Computed values

r2SCAN gives an O atom (neighbours In at 2.05 Å (which has 5 O), In at 2.05 Å (4 O), In at 2.19 Å (6 O); 3.08 Å from the defect) at an O vacancy with one H 2.4 Å away (charge 0; as H on metal; the missing O was bonded to 2 In and 1 Zn; the metals nearest to the vacant site are In at 1.9 Å, In at 2.3 Å, Zn at 2.4 Å, In at 3.2 Å and Zn at 3.3 Å) in low-density a-InGaZnO$_{4}$ model with ρ = 5.53 g·cm⁻³ (remark: a learned potential made the glass; this form is never the stable one in HSE06) a s contribution to the local spin moment in the PAW sphere of 0.004 electrons and an α minus β p-electron population in the atom's PAW sphere of 0.082 electrons.